DFT results

orthorhombic Pca2_1 ZrO2:Al (6.25% of cation sites) with compensating vacancies on 1.56% and additional uncompensated vacancies on 1.56% of the O sites (fully relaxed (zero stress), one Zr30Al2O62 SQS realization, single ferroelectric domain, Voigt axes 1 ∥ long lattice vector and 3 ∥ P counted from fluorite) was studied in r2SCAN+rVV10, where its clamped-ion piezoelectric constant e33 equals 0.58 C/m², its internal-strain part of the piezoelectric constant e33 equals -2.30 C/m² and its clamped-ion elastic constant C33 equals 426 GPa.
An H atom (neighbours Ga at 1.66 Å (which has 3 O), In at 2.40 Å (4 O); nearest O at 2.79 and 2.80 Å) at an O vacancy holding one H (charge 0; as H on metal; the missing O was bonded to 2 In, 1 Ga and 1 Zn; nearest metals Ga at 1.9 Å, In at 2.4 Å, Zn at 2.5 Å, In at 2.6 Å and In at 3.6 Å) in In-Ga-Zn oxide (amorphous, 3:2:1 metal atomic ratio) was studied in HSE06 on r2SCAN geometries (remark: a learned potential made the glass; it may ionize in a larger cell; this form is never the stable one in HSE06), where its net s spin on the atom (in its PAW sphere) equals 0.031 electrons.
the conversion of [MoOF3(HF)(H2O)] to [MoF5(H2O)] in water with uptake of HF and release of H2O was studied in ωB97M-V/SMD//B3LYP-D4 with no outer waters (remark: not checked against measurements, and ωB97M-V/SMD's mean absolute error on binding constants is 8.1 log units), where its log10 of the equilibrium constant at 25 °C equals -6.2 and its standard Gibbs energy of reaction at 25 °C equals 35.6 kJ/mol.
Within PBE0-D3(BJ)//ωB97X-D3(BJ), the electron-induced heterolytic cleavage CoF2(NH2) → CoF(NH2)⁺ + F⁻ in the gas phase (remark: not checked against measurements; a ground state's spin is unsure) is found to have a thermochemical threshold energy at 0 K of 9.33 eV.